| Formula | Symmetry | Theory | Volume [Å³ per atom] |
|---|---|---|---|
| SnSiGe2 | R3m | MACE-MPA-0 (machine-learned potential) | 25.3 |